Calculated properties

Compound, Space group, Theory, Remark, Result
Ti2MoAl intermetallic, "P4/mmm, No. 123", PET-OMAD-S (machine-learned potential), -, c44 51.49 GPa; ν_VRH 0.324; longitudinal sound speed in the polycrystalline material 5.923 km/s; transverse wave speed c_T in a polycrystalline solid 3.025 km/s; Debye temperature from elastic wave velocities 403.3 K
HfVGa intermetallic, "P4/nmm, No. 129", PET-OMat-S (machine-learned potential), -, c44 80.97 GPa; ν_VRH 0.350
MgLa2Y intermetallic, "P4mm, No. 99", MACE-MPA-0 (machine-learned potential), -, c44 31.25 GPa; ν_VRH 0.264; longitudinal sound speed in the polycrystalline material 3.360 km/s; transverse wave speed c_T in a polycrystalline solid 1.901 km/s; Debye temperature from elastic wave velocities 197.0 K
Mg2PbSiSb4, "I-4, No. 82", PET-OMat-S (machine-learned potential), -, c44 21.12 GPa; ν_VRH 0.320; longitudinal sound speed in the polycrystalline material 3.464 km/s; transverse wave speed c_T in a polycrystalline solid 1.782 km/s; Debye temperature from elastic wave velocities 183.1 K
PtNiSi (platinum nickel silicide), "P3m1, No. 156", MACE-MPA-0 (machine-learned potential), -, c44 46.39 GPa; ν_VRH 0.375; longitudinal sound speed in the polycrystalline material 4.469 km/s; transverse wave speed c_T in a polycrystalline solid 2.001 km/s; Debye temperature from elastic wave velocities 280.4 K
CdHgZn2S4 (cadmium mercury zinc sulfide), "P-42m, No. 111", PET-OMat-S+D3(BJ) (machine-learned potential), -, c44 32.69 GPa; ν_VRH 0.344; longitudinal sound speed in the polycrystalline material 4.264 km/s; transverse wave speed c_T in a polycrystalline solid 2.081 km/s; Debye temperature from elastic wave velocities 247.2 K
Mg2CdZnO4 (magnesium cadmium zinc oxide), "I-42m, No. 121", PET-OMAD-S+D3(BJ) (machine-learned potential), -, c44 53.45 GPa; ν_VRH 0.376; longitudinal sound speed in the polycrystalline material 5.961 km/s; transverse wave speed c_T in a polycrystalline solid 2.659 km/s; Debye temperature from elastic wave velocities 384.1 K
BaLiMg2, P4/mmm, PBEsol, -, c44 13.86 GPa
TcAgF6 (technetium silver fluoride), "R-3, No. 148", MACE-MPA-0 (machine-learned potential), -, c44 7.45 GPa; ν_VRH 0.294; longitudinal sound speed in the polycrystalline material 1.985 km/s; transverse wave speed c_T in a polycrystalline solid 1.073 km/s; Debye temperature from elastic wave velocities 138.0 K
InBiTe2 (indium bismuth telluride), "R-3m, No. 166", HSE06, -, c44 33.54 GPa; ν_VRH 0.214; longitudinal sound speed in the polycrystalline material 2.903 km/s; transverse wave speed c_T in a polycrystalline solid 1.751 km/s; Debye temperature from elastic wave velocities 178.4 K
ScGe2NbO8, "I-4m2, No. 119", PET-OMat-S (machine-learned potential), -, c44 77.56 GPa; ν_VRH 0.318; longitudinal sound speed in the polycrystalline material 7.733 km/s; transverse wave speed c_T in a polycrystalline solid 3.998 km/s; Debye temperature from elastic wave velocities 588.4 K
Mg3CdO4 (magnesium cadmium oxide), "P4/nmm, No. 129", SevenNet-0 (machine-learned potential), -, c44 72.16 GPa; ν_VRH 0.309; longitudinal sound speed in the polycrystalline material 7.205 km/s; transverse wave speed c_T in a polycrystalline solid 3.791 km/s; Debye temperature from elastic wave velocities 569.0 K
Ti2Co3Al intermetallic, "P4/mmm, No. 123", PET-OMat-S (machine-learned potential), -, c44 82.40 GPa; ν_VRH 0.293; longitudinal sound speed in the polycrystalline material 6.353 km/s; transverse wave speed c_T in a polycrystalline solid 3.439 km/s; Debye temperature from elastic wave velocities 489.0 K
NaAlTe2 (sodium aluminum telluride), "P-3m1, No. 164", PET-OMat-S (machine-learned potential), -, c44 17.27 GPa; ν_VRH 0.276; longitudinal sound speed in the polycrystalline material 3.852 km/s; transverse wave speed c_T in a polycrystalline solid 2.143 km/s; Debye temperature from elastic wave velocities 235.0 K
PbGe4SiN8, "R3m, No. 160", PET-OMat-S (machine-learned potential), -, c44 133.0 GPa; ν_VRH 0.200; longitudinal sound speed in the polycrystalline material 7.327 km/s; transverse wave speed c_T in a polycrystalline solid 4.488 km/s; Debye temperature from elastic wave velocities 666.4 K
Ba3Tl2O5Se, "P4/mmm, No. 123", PBEsol, -, c44 14.86 GPa; ν_VRH 0.349; longitudinal sound speed in the polycrystalline material 3.501 km/s; transverse wave speed c_T in a polycrystalline solid 1.686 km/s; Debye temperature from elastic wave velocities 208.9 K
Pt4Pd3In intermetallic, "I4/mmm, No. 139", SevenNet-0 (machine-learned potential), -, c44 65.43 GPa; ν_VRH 0.387; longitudinal sound speed in the polycrystalline material 4.053 km/s; transverse wave speed c_T in a polycrystalline solid 1.740 km/s; Debye temperature from elastic wave velocities 231.7 K
Ti4AlC2Se, "P-6m2, No. 187", SevenNet-l3i5 (machine-learned potential), -, c44 72.17 GPa; ν_VRH 0.270; longitudinal sound speed in the polycrystalline material 6.982 km/s; transverse wave speed c_T in a polycrystalline solid 3.922 km/s; Debye temperature from elastic wave velocities 540.5 K
CaMg2Cd3, P4/mmm, MACE-MPA-0 (machine-learned potential), -, c44 26.96 GPa; ν_VRH 0.304
PNSe, "P32, No. 145", SevenNet-l3i5 (machine-learned potential), -, c44 18.31 GPa; ν_VRH 0.293; longitudinal sound speed in the polycrystalline material 4.062 km/s; transverse wave speed c_T in a polycrystalline solid 2.199 km/s; Debye temperature from elastic wave velocities 273.1 K
Rh7Co intermetallic, "Fm-3m, No. 225", HSE06, not the ground state, c44 189.6 GPa; max. atomic spin moment m_s 2.515 μ_B; ν_VRH 0.256; longitudinal sound speed in the polycrystalline material 6.230 km/s; transverse wave speed c_T in a polycrystalline solid 3.569 km/s; Debye temperature from elastic wave velocities 496.3 K
Cd3HgSTe3, "P3m1, No. 156", PET-MAD-S 1.6+D3(BJ) (machine-learned potential), -, c44 7.39 GPa; ν_VRH 0.395; longitudinal sound speed in the polycrystalline material 3.052 km/s; transverse wave speed c_T in a polycrystalline solid 1.272 km/s; Debye temperature from elastic wave velocities 134.8 K
W2MoAl intermetallic, "P42/mmc, No. 131", PET-OMAD-S (machine-learned potential), -, c44 107.9 GPa; ν_VRH 0.269; longitudinal sound speed in the polycrystalline material 5.568 km/s; transverse wave speed c_T in a polycrystalline solid 3.130 km/s; Debye temperature from elastic wave velocities 419.5 K
Mg3HgSe4 (magnesium mercury selenide), "P-43m, No. 215", LDA, -, c44 22.48 GPa; ν_VRH 0.367; longitudinal sound speed in the polycrystalline material 3.919 km/s; transverse wave speed c_T in a polycrystalline solid 1.798 km/s; Debye temperature from elastic wave velocities 203.8 K
Sn3Ge2SiN8, R3m, PET-OMat-S (machine-learned potential), -, c44 118.9 GPa; ν_VRH 0.214; Vickers hardness (empirical model) 20.16 GPa; longitudinal sound speed in the polycrystalline material 7.468 km/s; transverse wave speed c_T in a polycrystalline solid 4.503 km/s; Debye temperature from elastic wave velocities 655.6 K
Ca2Rh3P (calcium rhodium phosphide), "R-3m, No. 166", PET-OMAD-S (machine-learned potential), -, c44 32.46 GPa; ν_VRH 0.322; longitudinal sound speed in the polycrystalline material 5.250 km/s; transverse wave speed c_T in a polycrystalline solid 2.689 km/s; Debye temperature from elastic wave velocities 353.7 K
SrRh2B2N, I4/mmm, SevenNet-l3i5 (machine-learned potential), -, c44 49.56 GPa; ν_VRH 0.351; longitudinal sound speed in the polycrystalline material 5.721 km/s; transverse wave speed c_T in a polycrystalline solid 2.738 km/s; Debye temperature from elastic wave velocities 389.2 K
TbSCl, "P4/nmm, No. 129", SevenNet-0 (machine-learned potential), -, c44 26.33 GPa; ν_VRH 0.327; longitudinal sound speed in the polycrystalline material 4.479 km/s; transverse wave speed c_T in a polycrystalline solid 2.270 km/s; Debye temperature from elastic wave velocities 274.2 K
ZrNb3Al2C2 (zirconium niobium aluminum carbide), "P3m1, No. 156", PET-OMAD-S (machine-learned potential), -, c44 117.2 GPa; ν_VRH 0.224; longitudinal sound speed in the polycrystalline material 6.737 km/s; transverse wave speed c_T in a polycrystalline solid 4.020 km/s; Debye temperature from elastic wave velocities 538.2 K
CaZn2S2Te, P3m1, PBEsol, -, c44 -0.17 GPa
BaSn2N2 (barium tin nitride), "R-3m, No. 166", rev-vdW-DF2, -, c44 45.45 GPa; ν_VRH 0.269
Ir2CoAl3, P-3m1, SevenNet-l3i5 (machine-learned potential), -, c44 54.89 GPa; ν_VRH 0.378; longitudinal sound speed in the polycrystalline material 5.310 km/s; transverse wave speed c_T in a polycrystalline solid 2.349 km/s; Debye temperature from elastic wave velocities 335.0 K